Nb$_{2}$NiSrBa$_{2}$O$_{9}$ (P-3m1, no. 164) was studied in HSE06, where its computed E$_{g}$^dir equals 4.43 eV. Within r2SCAN, the (0001) surface of calcium zirconium tantalum carbide Ca$_{2}$Zr$_{3}$Ta$_{4}$C$_{8}$ (P-3m1, no. 164) is found to have an electron work function of 3.83 eV.